Simulation summary

Cr1 Mo1 W1 (Fmm2) by HSEsol+SOC => cell volume per atom 14.0 Å³/atom
RbK2ScCl6 (R-3), +1.5% uniaxial strain along [11-20], other dimensions held by PBEsol => total (electronic + ionic) dielectric constant 6.2
Fe2C (I4/mcm) by PET-OMat-S (machine-learned potential) => cell volume per atom 8.7 Å³/atom
Ag2 Y1 Zn2 (I4/mmm), (110) biaxial strain, ε = +2.4% by r²SCAN => strain perpendicular to the (110) plane -1.730 %
As1 Ca2 Cu2 P1 (P-6m2) by PET-OMAD-S (machine-learned potential) (remark: without LO-TO splitting) => highest Γ-point phonon frequency 266 cm-1
Au1 V1 (Pmma) by LDA => transverse acoustic velocity vT in polycrystalline form 1.925 km/s, Debye temperature from elastic wave velocities 265.7 K
La1 Pt2 Sc1 Zn1 (I-4m2), (001) biaxial strain, ε = -1.5% by HSEsol => near-Fermi-level density of states (DOS, window half-width ≈ 0.2 eV) 0.477 states/eV per atom, E(ε) − E(0) 3.865 meV/atom, average in-plane stress (σxx + σyy)/2 (tensile > 0) -2.297 GPa
Ru5 Si4 Ta1 (P4/mmm) by HSEsol => calculated band gap 0.00 eV
Mo3 W5 (Im-3m) by MACE-MPA-0 (machine-learned potential) => cell volume per atom 15.9 Å³/atom
O6 Pb1 Ru1 Te1 (P312), P = 2.5 GPa by HSE06 (remark: without LO-TO splitting) => highest Γ-point phonon frequency 688 cm-1
Pd2AuCu2 (C2/m) by LDA (remark: doubtful: it includes the strain energy of another functional's geometry) => formation energy per atom -0.08 eV/atom
Ni5Al (Cmmm) by r²SCAN => lattice parameter along the a axis 3.525 angstrom, unit-cell parameter b 10.50 angstrom, cell length c 3.504 angstrom, theoretical density 8.204 g/cc, average nearest-neighbor distance 2.462 angstrom, shortest bond length from Ni to its first coordination sphere 2.448 angstrom
ScAl3Ga2N6 (P3m1) by HSE06 => cell volume per atom 11.3 Å³/atom
chalcopyrite AgAlS2, +2.4% (110) biaxial strain, out-of-plane dimension fixed by HSE06 => calculated band gap 3.01 eV [lab value: unstrained AgAlS2 (chalcopyrite, I-42d): band gap = 3.13 eV]
I2 Li1 Rb1 (Immm) by r²SCAN => one-third of the trace of the high-frequency dielectric tensor 2.906, orientationally averaged refractive index in the long-wavelength limit 1.705
BaSrMg4Cu4 (Cmmm) by AM05 (remark: doubtful: it includes the strain energy of another functional's geometry) => alloy formation enthalpy from the I4/mmm parent compounds BaMg2Cu2 and SrMg2Cu2 2.676 meV/atom
Pd4 Ti1 W1 (P4/mmm) by SOGGA => near-Fermi-level density of states (DOS, window half-width ≈ 0.2 eV) 0.820 states/eV per atom
Cl4 Cs2 O2 Os1 (C2/m) by r2SCAN+D3(BJ)-ATM (remark: doubtful) => direction-averaged hole mass mh (harmonic mean) 4.260 m_0
Li3 Tl1 (Fm-3m), P = 3 GPa by r2SCAN+D3(BJ) => near-Fermi-level density of states (DOS, window half-width ≈ 0.2 eV) 0.333 states/eV per atom, average Fermi velocity 9.623 10⁵ m/s
Ba3 Hg1 N2 O1 (P4/mmm) by r²SCAN (remark: doubtful) => direction-averaged hole mass mh (harmonic mean) 0.571 m_0
Al3 Pd1 Rh2 (P-3m1) by r²SCAN => formation energy per atom -1.03 eV/atom
Cu3 Rh1 (Pmmm), in the unit cell of AuCu3 by WC => net spin moment 0.09 μB per atom
Mo6AlGe (Pm-3) by HSE06 => formation energy per atom -0.22 eV/atom
Ag1 Au4 Cu3 Sc4 (I4mm) by r²SCAN => formation energy per atom -0.59 eV/atom